DFT results

r2SCAN+U predicts that NiCo2Ti3P6O24 [R3] has a mean Bader charge on nickel atoms of 1.47 e, a mean Bader charge on cobalt atoms of 1.52 e, a mean Bader charge on titanium atoms of 2.48 e, a mean Bader charge on phosphorus atoms of 3.90 e and a mean Bader charge on oxygen atoms of -1.47 e. r²SCAN predicts that the palladium gold selenide Pd5AuSe8 [F-43m] has a nearest-neighbour bond length d(Pd–Se) of 2.49 Å and a nearest-neighbour bond length d(Au–Se) of 2.54 Å. HSE06 gives pyrite-type ruthenium disulphide a calculated bandgap of 1.73 eV. Experimentally, it has a band gap of 1.38 eV. r2SCAN+rVV10 predicts that the lanthanum bismuth antimonide La2BiSb4 [P-4m2] has an absorption cross section per particle volume (C_abs/V) for a small sphere immersed in water, 400 to 700 nm of 16 μm²/μm³ and an absorption cross section per particle volume (C_abs/V) for a small sphere immersed in water, 700 to 1350 nm of 6.8 μm²/μm³. r2SCAN+rVV10 predicts that Cs3IBr2 [P-3m1] has an average Bader volume per Cs atom of 41.5 Å³, an average Bader volume per I atom of 62.9 Å³ and an average Bader volume per Br atom of 49.1 Å³. r²SCAN predicts that the Rh-Pt-Zn compound Rh4Pt3Zn [C2/m] has an ε_2^inter(3 eV) of 14 and an ε_2^inter(5 eV) of 5.3. r2SCAN+U+rVV10 shifted to the HSE06 gap predicts that CeFeI6 [P-31m] has a long-wavelength refractive index of 2.33, an electronic dielectric constant of 5.45, a real part of the complex refractive index at 589 nm of 2.84, a birefringence in the long-wavelength limit of 0.193, a birefringence value (Δn) at λ = 589 nm of 0.497 and an optical absorption edge at 1 μm⁻¹ (direct transitions only) of 1.77 eV. r²SCAN gives LaNiGe2 [Cmmm] a number of electrons in occupied 5d states per La atom of 2.2, an occupied La 5d band center relative to the Fermi level of -2.71 eV, a number of electrons in occupied 4f states per La atom of 0.2, an occupied La 4f band center relative to the Fermi level of -1.80 eV, a number of electrons in occupied 3d states per Ni atom of 8.9 and an occupied Ni 3d band center relative to the Fermi level of -2.20 eV.